PBEsol gives Pb3CdSnS5 (No. 160) (uniaxial [0001] strain of +1%) a total energy per atom referenced to zero strain of 0.429 meV per atom and a uniaxial stress (tension positive) of 0.578 GPa. r2SCAN+D3(BJ) predicts that vulcanite CuTe (No. 59) (+3% equibiaxial strain in (001)) (remark: doubtful) has a total energy per atom referenced to zero strain of 10.16 meV per atom. PBEsol+D3(BJ) predicts that TeSe2 (No. 12) (-3% equibiaxial strain in (100)) has a total energy per atom referenced to zero strain of 13.75 meV per atom and a ⟨σ∥⟩ (tension positive) of -2.421 GPa. rigid-ion Morse (force field) predicts that MgZnO2 (No. 65) (+0.75% equibiaxial strain in (001)) has a total energy per atom referenced to zero strain of 0.415 meV per atom and a ⟨σ∥⟩ (tension positive) of 0.747 GPa. PET-OMat-S (machine-learned potential) predicts that InAlSb2 (P3m1) (-1.5% biaxial strain in the (0001) plane) has a total energy per atom referenced to zero strain of 4.482 meV per atom and a ⟨σ∥⟩ (tension positive) of -1.485 GPa. MACE-MPA-0+D3(BJ) (machine-learned potential) gives Cu2Bi2O2SSe (No. 99) (uniaxial [001] strain of +2.4%) a total energy per atom referenced to zero strain of 1.937 meV per atom and a uniaxial stress (tension positive) of 1.524 GPa. r2SCAN+D3(BJ) gives solid hydrogen peroxide (HO) (P41212) (+2.4% biaxial strain in the (110) plane, other dimensions held) a total energy per atom referenced to zero strain of 1.381 meV per atom and a ⟨σ∥⟩ (tension positive) of 1.136 GPa. PET-MAD-S 1.6 (machine-learned potential) predicts that chalcopyrite ZnSiN2 (under biaxial strain of +3% in the (110) plane, other dimensions fixed) has a total energy per atom referenced to zero strain of 27.37 meV per atom and a ⟨σ∥⟩ (tension positive) of 13.32 GPa. PBEsol+D3(BJ) gives Na2AgCl3 (No. 71) (-1% equibiaxial strain in (001)) a total energy per atom referenced to zero strain of 0.872 meV per atom and a ⟨σ∥⟩ (tension positive) of -0.600 GPa. PBEsol predicts that Ga3AlN4 (No. 160) (uniaxial [11-20] strain of +1.6%) has a total energy per atom referenced to zero strain of 2.469 meV per atom and a uniaxial stress (tension positive) of 4.402 GPa. r2SCAN+D4 gives MgCdZnO3 (No. 164) (uniaxial [0001] strain of -2%) a total energy per atom referenced to zero strain of 3.240 meV per atom and a uniaxial stress (tension positive) of -4.842 GPa. PBEsol gives LiTlS (P3m1) (+3.38% shear strain between [0001] and [1-100]) a total energy per atom referenced to zero strain of 0.407 meV per atom and a shearing stress of 0.175 GPa. PBEsol predicts that MgGaAlSeS2Te (No. 1) (-1.6% equibiaxial strain in (001)) has a total energy per atom referenced to zero strain of 1.693 meV per atom and a ⟨σ∥⟩ (tension positive) of -0.697 GPa. LDA predicts that Rb2NaP (P63/mmc) (+1.5% biaxial strain in the (0001) plane) has a total energy per atom referenced to zero strain of 1.755 meV per atom and a ⟨σ∥⟩ (tension positive) of 0.596 GPa. PET-OMAD-S (machine-learned potential) predicts that Sc2Ni2Ge (No. 71) (+1% equibiaxial strain in (010)) has a total energy per atom referenced to zero strain of 1.868 meV per atom and a ⟨σ∥⟩ (tension positive) of 1.941 GPa. r²SCAN predicts that CaMg2Bi2 (No. 164) (under biaxial strain of +1.5% in the (0001) plane, other dimensions fixed) has a total energy per atom referenced to zero strain of 4.094 meV per atom and a ⟨σ∥⟩ (tension positive) of 1.433 GPa. r2SCAN+D3(BJ) gives BiRhI6 (No. 5) (uniaxial ε_[100] = -2.25%, ε⊥ = 0) a total energy per atom referenced to zero strain of 1.788 meV per atom and a uniaxial stress (tension positive) of -0.677 GPa. BLYP gives corundum-type Ga2O3 (-1.2% equibiaxial strain in (10-10)) a total energy per atom referenced to zero strain of 2.738 meV per atom and a ⟨σ∥⟩ (tension positive) of -3.663 GPa. mBEEF predicts that Cs2SrCdCl6 (No. 225) (-0.8% equibiaxial strain in (110)) has a total energy per atom referenced to zero strain of 0.915 meV per atom and a ⟨σ∥⟩ (tension positive) of -0.375 GPa. r2SCAN+D3(BJ) predicts that Te2Se (No. 160) (+2.4% equibiaxial strain in (0001)) has a total energy per atom referenced to zero strain of 8.012 meV per atom and a ⟨σ∥⟩ (tension positive) of 1.688 GPa. MS-PBEl predicts that Al4CO4 (Cmc21) (+1% biaxial strain in the (001) plane, other dimensions held) has a total energy per atom referenced to zero strain of 2.281 meV per atom and a ⟨σ∥⟩ (tension positive) of 3.111 GPa. PBEsol predicts that Mg2Hg2SSe3 (No. 156) (-2% equibiaxial strain in (10-10)) has a total energy per atom referenced to zero strain of 4.347 meV per atom and a ⟨σ∥⟩ (tension positive) of -1.289 GPa. PET-OMAD-S (machine-learned potential) gives Mo2CoB2 (Immm) (-0.5% biaxial strain in the (001) plane) a total energy per atom referenced to zero strain of 0.822 meV per atom and a ⟨σ∥⟩ (tension positive) of -2.646 GPa. PBEsol predicts that AgCuTl2S4 (I-42m) (+1.2% biaxial strain in the (001) plane) has a total energy per atom referenced to zero strain of 1.034 meV per atom and a ⟨σ∥⟩ (tension positive) of 0.571 GPa. GFN1-xTB (tight binding) gives zinc-blende SiC (+1% equibiaxial strain in (111)) a total energy per atom referenced to zero strain of 3.406 meV per atom and a ⟨σ∥⟩ (tension positive) of 4.762 GPa. r²SCAN gives alpha-PbO2-type SnO2 (No. 60) (+0.8% equibiaxial strain in (001)) a total energy per atom referenced to zero strain of 1.542 meV per atom and a ⟨σ∥⟩ (tension positive) of 2.575 GPa. PET-OMat-S+D3(BJ) (machine-learned potential) predicts that ZnGeO3 (No. 38) (uniaxial ε_[010] = +2.4%, ε⊥ = 0) has a total energy per atom referenced to zero strain of 6.001 meV per atom and a uniaxial stress (tension positive) of 5.440 GPa. SevenNet-0 (machine-learned potential) predicts that Ir5Ni (No. 123) (+1% equibiaxial strain in (110)) has a total energy per atom referenced to zero strain of 1.748 meV per atom and a ⟨σ∥⟩ (tension positive) of 1.971 GPa. CHGNet 0.3.0 (machine-learned potential) predicts that Sr2PdCu (No. 160) (under biaxial strain of -3% in the (11-20) plane, other dimensions fixed) has a total energy per atom referenced to zero strain of 8.555 meV per atom and a ⟨σ∥⟩ (tension positive) of -1.558 GPa. Tersoff (force field) gives GeSi3 (No. 9) (uniaxial [100] strain of +3%) a total energy per atom referenced to zero strain of 5.857 meV per atom and a uniaxial stress (tension positive) of 3.341 GPa. PBEsol gives Na3LiSr2O4 (No. 8) (under biaxial strain of +2% in the (100) plane, other dimensions fixed) a total energy per atom referenced to zero strain of 5.700 meV per atom and a ⟨σ∥⟩ (tension positive) of 3.019 GPa. r²SCAN predicts that HfSn2PtS8 (C2/m) (-3% biaxial strain in the (100) plane) has a total energy per atom referenced to zero strain of 10.79 meV per atom and a ⟨σ∥⟩ (tension positive) of -2.713 GPa.